First-principles data

DFT-PBEsol gives cubic Si4GeC3 in P-43m, no. 215 a volumetric mass density of 3.639 g/cm^3, a ⟨dNN⟩ of 1.991 Å, a unit-cell parameter a of 4.654 Å, an average distance from Ge to its 4 nearest neighbors of 2.201 Å and an average distance from C to its 4 nearest neighbors of 1.961 Å. DFT-PBEsol gives monoclinic Ge3Sn2SiN8 in Pm, no. 6 a volumetric mass density of 5.345 g/cm^3, a ⟨dNN⟩ of 1.838 Å, a unit-cell parameter a of 8.118 Å, a unit-cell parameter b of 3.160 Å, a c of 8.130 Å and a lattice angle β of the conventional cell of 117.5 °. DFT-PBEsol gives tetragonal Ba2Pb2ZrNb3O12 in I4mm, no. 107 a volumetric mass density of 7.620 g/cm^3, a ⟨dNN⟩ of 2.194 Å, a unit-cell parameter a of 5.778 Å, a c of 16.33 Å, an average distance from Nb to its 6 nearest neighbors of 2.029 Å and an average distance from Zr to its 6 nearest neighbors of 2.084 Å. DFT-PBE gives trigonal SnC3Si20 in P3m1, no. 156 a volumetric mass density of 2.712 g/cm^3, a ⟨dNN⟩ of 2.178 Å, a unit-cell parameter a of 7.464 Å, a c of 9.094 Å, an average distance from Sn to its 4 nearest neighbors of 2.564 Å and an average distance from C to its 4 nearest neighbors of 2.074 Å. DFT-PBE gives tetragonal ordered CdSe0.5S0.5 in P4/mmm, no. 123 a volumetric mass density of 6.262 g/cm^3, a ⟨dNN⟩ of 2.813 Å, an average distance from S to its 6 nearest neighbors of 2.813 Å and an average distance from Se to its 6 nearest neighbors of 2.813 Å. DFT-PBEsol gives orthorhombic Cs2Pb2Cl3I3 in Pmmm, no. 47 a volumetric mass density of 4.612 g/cm^3, a ⟨dNN⟩ of 3.162 Å, a unit-cell parameter a of 5.581 Å, a unit-cell parameter b of 6.295 Å, a c of 11.96 Å and an average distance from I to its 2 nearest neighbors of 3.169 Å. DFT-PBE predicts that tetragonal Cs2SnICl5 in I4mm, no. 107 has a volumetric mass density of 3.416 g/cm^3, a ⟨dNN⟩ of 2.834 Å, a unit-cell parameter a of 7.925 Å, a c of 10.66 Å, a mean nearest-neighbour distance of I of 2.857 Å and a mean nearest-neighbour distance of Cl of 2.488 Å. DFT-PBE predicts that trigonal PbZnO2 in P3121, no. 152 has a volumetric mass density of 7.826 g/cm^3, a ⟨dNN⟩ of 2.085 Å, a unit-cell parameter a of 5.812 Å, a c of 6.628 Å and an average distance from Pb to its 4 nearest neighbors of 2.503 Å.